{"formula": "InGaZnO4", "sg": "P2/m, No. 10", "case": "iron replacing gallium (Fe_Ga), Ga and Zn ordered in rows, charge +1, spin 2, about Cs symmetry, nucleus: Zn with 4 O at 1.97 to 2.00 Å, 3.33 Å from the atom with the most spin, mean of 2 alike", "xc": "r2SCAN on HSE06 geometries", "remark": "the isotropic part lacks core polarization", "⁶⁷Zn Fermi contact parameter a [MHz]": 1.76, "⁶⁷Zn dipolar hyperfine coupling T (A∥ = a_iso + 2T) [MHz]": 0.37}